Simulation summary

Crystal; Space group; Case; Theory; Remark; CH4 dissociation barrier starting from the gas-phase molecule at the r2SCAN level [eV]; r2SCAN activation energy for dissociation of adsorbed CH4 [eV]; Transition-state energy E_TS for dissociative adsorption of CH4 (r²SCAN) [eV]
MgRhVO4; Imma; (1 2 1) slab; DFT-r2SCAN; on (121), next to Rh; 0.05; 0.35; 0.05